First-principles data

According to PBEsol, Cr₂Fe [Fmmm] has a formation energy of 0.04 eV/atom.
According to HSE06, Cu₈Ni [I4/mmm] (remark: doubtful: it includes the strain energy of another functional's geometry) has a formation energy of 0.03 eV/atom.
According to r2SCAN, AlAuY [Pnma] has a formation energy of -0.91 eV/atom.
According to RPA@r2SCAN, TaMo2 [Fd-3m] has a formation energy of 0.06 eV/atom.
According to PBEsol, Al₄AsIn₄P₅Sb₂ [P1] has a formation energy of -0.27 eV/atom.
According to PBEsol, GaAl4NAs4 [Cm] has a formation energy of -0.43 eV/atom.
At the PBEsol level, Al₃Ge₂Hf₃Pt [P6̄2m] shows a formation energy of -0.68 eV/atom.
According to r2SCAN+D3(BJ), SSb₂Te₂ [P2/m] has a formation energy of -0.16 eV/atom.
According to PET-OMAD-S (machine-learned potential), Al₆Ta₂W₃ [Amm2] has a formation energy of -0.04 eV/atom.
According to r2SCAN, Mo₂O₆W [P4₂/mnm] has a formation energy of -2.04 eV/atom.
According to PBEsol, LiCu3AgZn4 [Imm2] has a formation energy of -0.08 eV/atom.
According to HSE06, Co₂Y₂Zn [Immm] (remark: doubtful: it includes the strain energy of another functional's geometry) has a formation energy of 0.00 eV/atom.
At the LDA level, Ag₂BiIn₄SbTe₄ [C222] (remark: doubtful: it includes the strain energy of another functional's geometry) shows a formation energy of -0.11 eV/atom.
At the rVV10 level, Br₂Ca₃O₄Si [P1̄] (remark: doubtful: it includes the strain energy of another functional's geometry) shows a formation energy of -2.97 eV/atom.
According to HSE06, Al₅Co₂Ti₄ [P2/m] has a formation energy of -0.36 eV/atom.
At the vdW-DF-C09 level, a two-dimensional (2D) nanosheet of PSc₂Te₂ [R3̄m] (1L nanosheet) (remark: doubtful: it includes the strain energy of another functional's geometry) shows a formation energy of -1.14 eV/atom.
At the r2SCAN level, NiCuF6 [R-3] (remark: doubtful) shows a formation energy of -1.79 eV/atom.
At the PBEsol level, Ti4AgC3 [P63/mmc] shows a formation energy of -0.75 eV/atom.
According to PBEsol, Au₄CoRu₄ [I4/mmm] has a formation energy of 0.34 eV/atom.
At the MS2 level, PbSnPo2 [R-3m] (remark: doubtful: it includes the strain energy of another functional's geometry) shows a formation energy of -0.17 eV/atom.
At the PET-OMat-S (machine-learned potential) level, Fe₂Hf₃In [P4/mmm] shows a formation energy of -0.26 eV/atom.
At the LDA level, Sc6PtSe2 [P-62m] shows a formation energy of -1.07 eV/atom.
According to PET-OMat-S (machine-learned potential), Fe₂Mn₂Ni₃Pd [P4/mmm] has a formation energy of -0.04 eV/atom.
At the PBEsol level, CsLiRbSb [P2₁/m] shows a formation energy of -0.47 eV/atom.
According to PET-OMat-S (machine-learned potential), chrome carbide [Cmcm] has a formation energy of -0.14 eV/atom. Experimentally, Cr3C2 (orthorhombic, Pnma) has a formation enthalpy of -87.8 kJ/mol (298 K).
At the SevenNet-l3i5 (machine-learned potential) level, Mn₅RbS₈ [C2/m] shows a formation energy of -0.69 eV/atom.
According to PET-MAD-S 1.6 (machine-learned potential), TlHfSe2Cl [P21/m] has a formation energy of -1.42 eV/atom.
At the PBEsol level, Ag₄Sc₅Zn [P4/mmm] shows a formation energy of -0.32 eV/atom.
At the WC level, As₂BaNbRh [I4̄m2] (remark: doubtful: it includes the strain energy of another functional's geometry) shows a formation energy of -0.83 eV/atom.
At the HSE06 level, Ga₂In₂Mg₇ [C2/m] (remark: doubtful: it includes the strain energy of another functional's geometry) shows a formation energy of -0.07 eV/atom.
At the PET-MAD-S 1.6 (machine-learned potential) level, Ga₂GeTe [I4̄2d] shows a formation energy of -0.25 eV/atom.
According to PBEsol, Co5Pd3 [P3m1] has a formation energy of 0.08 eV/atom.